Simulation summary

Q: What does LDA give for NaCl-type GaN with 12.5% Li and 25% Hf substitution on the cation sublattice (stress-free, one quasi-random Ga30Hf12Li6N48 cell) (remark: not checked against measurements)?
A: The lattice constant a is 4.335 Å.

Task: estimate the GGA-PBEsol result for the band of the bend of OH bonded to Hf and Si (one mode per cell) at the reacting site after the step B-O-H* + HfCl4 → B-O-HfCl3* + HCl (earlier: BCl3 binds at O-H and loses Cl as HCl, then H2O replaces the grafted group's Cl with OH, releasing HCl (twice)) on alpha-cristobalite SiO₂ (101) surface carrying 4.9 × 10¹⁴ single silanols/cm² (1.6 nm² cell) (remark: such values missed their lab check in r2SCAN+rVV10; the product may have lower forms).
Answer: harmonic wavenumber 978 cm-1

Q: What does RPBE//rev-vdW-DF2 give for the reaction Si₃H₈* → SiH₃SiHSiH₃* + H* on Si-terminated PtSi(011) (axes b < a < c) precovered with 6.3 Cl per nm² (1.58 nm² cell) (remark: the surface itself rearranges; it binds differently on the clean surface)?
A: The energy of the transition state less that on the clean surface, both relative to the gas is 1.60 eV.

Task: estimate the r²SCAN result for a Zn atom (bonded to 3 O at 1.85 to 1.93 Å) in non-crystalline Ga-Zn oxide of metal composition Ga:Zn = 2:1 (defect-free, quenched sample 8) (remark: such values missed their lab check; a learned potential made the glass).
Answer: quadrupole coupling C_Q of ⁶⁷Zn 47.4 MHz and field-gradient asymmetry η 0.65

Task: estimate the r²SCAN+rVV10 result for a substrate-free Hf₀.₅Zr₀.₅O₂ film 6 cation layers thick, cut parallel to the (100) plane of the antipolar Pbca crystal (indexed on a 10.0 × 5.2 × 5.1 Å cell, Hf and Zr in alternate planes, with 2 HF taken up on each face per 27 Å² cell) (remark: not checked against measurements).
Answer: surface stress along the cell's 5.06 Å edge (positive if tensile) -1.07 N/m, surface stress perpendicular to the cell's 5.06 Å edge (positive if tensile) -0.65 N/m and magnitude of the shear surface stress along the cell's 5.06 Å edge 0.00 N/m

Q: What does HISS give for an Al atom occupying a Ge lattice site in hexagonal germanium dioxide (net spin 1 μB at charge 0 and 0 μB at charge -1) (remark: the carrier changes its orbital on the way; such barriers missed their lab check, and real ones can be far lower)?
A: The classical capture barrier from the configuration-coordinate curves (electron capture at charge 0) is 1.39 eV, the Marcus capture barrier (electron capture at charge 0) is 1.92 eV and the Marcus capture barrier (hole capture at charge -1) is 0.08 eV.

Task: estimate the r²SCAN+rVV10 result for the (101̄0) surface of GaN, capped with one OH per top-layer Ga and one H per top-layer N, after uptake of 2.0 HCl per nm² (0.99 nm² cell) (remark: from a provisional projection).
Answer: mean H-O ICOHP (added H bonded to 1 O) -9.27 eV and mean H-O bond order ICOBI (added H bonded to 1 O) 0.76

Q: What does RPBE on r²SCAN geometries give for a Be atom occupying a C lattice site in hexagonal titanium silicon carbide in P6₃/mmc (remark: not checked against measurements)?
A: The solution energy (against bulk Be and diamond) is 3.45 eV.